Simulation summary

[MACE-MPA-0 (machine-learned potential)] Ba2LuPO6 in Fm-3m: E_form = -2.9 eV/atom